DFT results

DFT-LDA predicts that RuCoAl2 (#4) (+3% biaxial strain in the (100) plane) has a largest Ru–ligand distance in the first coordination shell of 2.972 angstrom and an out-of-plane strain normal to (100) of -2.675 %. DFT (PBEsol) predicts that Sr4RuIrO8 (#12) (-2% biaxial strain in the (010) plane) has a largest Ru–ligand distance in the first coordination shell of 2.026 angstrom and an out-of-plane strain normal to (010) of 1.828 %. r2SCAN meta-GGA gives SrCaRu2O6 (Imm2) (-0.75% uniaxial strain along [100]) a largest Ru–ligand distance in the first coordination shell of 2.004 angstrom and a mean ε_trans of 0.213 %. DFT (PBEsol) predicts that Ru7Co (#38) (+0.5% uniaxial strain along [001]) has a largest Ru–ligand distance in the first coordination shell of 2.713 angstrom and a mean ε_trans of -0.124 %. DFT (PBE) gives RuCoIr2Si8 (#10) (-1.5% uniaxial strain along [010]) a largest Ru–ligand distance in the first coordination shell of 2.509 angstrom and a mean ε_trans of 0.635 %. DFT (PBE) predicts that Ru5Rh (#25) has a largest Ru–ligand distance in the first coordination shell of 2.731 angstrom. r2SCAN meta-GGA gives RuRh (C2) (-1% biaxial strain in the (010) plane) a largest Ru–ligand distance in the first coordination shell of 2.721 angstrom and an out-of-plane strain normal to (010) of 0.708 %. r2SCAN meta-GGA predicts that Ru4PdNi3Si4 (Pm) (-1% uniaxial strain along [010]) has a largest Ru–ligand distance in the first coordination shell of 2.952 angstrom and a mean ε_trans of 0.406 %. DFT (PBEsol) predicts that RuCo (#6) (-0.75% biaxial strain in the (001) plane) has a largest Ru–ligand distance in the first coordination shell of 2.622 angstrom and an out-of-plane strain normal to (001) of 0.372 %. DFT (PBEsol) gives marcasite-type RuP2 (Pnnm) a largest Ru–ligand distance in the first coordination shell of 2.366 angstrom. r2SCAN meta-GGA predicts that Mo2RuCuAl8 (#25) has a largest Ru–ligand distance in the first coordination shell of 2.781 angstrom. DFT (PBEsol) gives RuAg (#65) a largest Ru–ligand distance in the first coordination shell of 2.772 angstrom. DFT (PBE) gives RuNiCu (#42) (at 15 GPa) a largest Ru–ligand distance in the first coordination shell of 3.031 angstrom and a volume change of -6.296 %. DFT (PBE) predicts that RuPdNi2Ge4 (#6) (+0.75% biaxial strain in the (100) plane) has a largest Ru–ligand distance in the first coordination shell of 2.575 angstrom and an out-of-plane strain normal to (100) of -0.888 %. DFT (PBE) predicts that RuAsP (#31) (-0.75% uniaxial strain along [001]) has a largest Ru–ligand distance in the first coordination shell of 2.517 angstrom. DFT (PBEsol) gives Ru6Ge2Si (#174) (+1% biaxial strain in the (0001) plane, other dimensions held) (remark: doubtful) a largest Ru–ligand distance in the first coordination shell of 3.010 angstrom. DFT (PBEsol) predicts that Ru2Ni (#12) (-1% biaxial strain in the (001) plane) has a largest Ru–ligand distance in the first coordination shell of 2.635 angstrom and an out-of-plane strain normal to (001) of 0.927 %. DFT (PBEsol) predicts that NbRuRhCo (#47) (+3% biaxial strain in the (001) plane) has a largest Ru–ligand distance in the first coordination shell of 2.729 angstrom and an out-of-plane strain normal to (001) of -2.790 %. DFT (PBEsol) gives RuNi3Si8 (#65) (-1% biaxial strain in the (001) plane) a largest Ru–ligand distance in the first coordination shell of 2.383 angstrom and an out-of-plane strain normal to (001) of 0.965 %. rVV10 gives ordered RuCl1.5Br1.5 (#38) (+0.8% biaxial strain in the (001) plane) a largest Ru–ligand distance in the first coordination shell of 2.523 angstrom and an out-of-plane strain normal to (001) of -0.545 %. DFT (PBEsol) gives RuTiS4 (#65) (at 7.5 GPa) a largest Ru–ligand distance in the first coordination shell of 2.295 angstrom and a volume change of -5.473 %. DFT (PBEsol) predicts that marcasite-type RuSb2 (-0.75% biaxial strain in the (100) plane) has a largest Ru–ligand distance in the first coordination shell of 2.642 angstrom and an out-of-plane strain normal to (100) of 0.542 %. DFT (PBE) gives RuNbO4 (Cmmm) a largest Ru–ligand distance in the first coordination shell of 2.046 angstrom. DFT (PBE) predicts that SrHfRu2Ge2 (#31) has a largest Ru–ligand distance in the first coordination shell of 3.185 angstrom.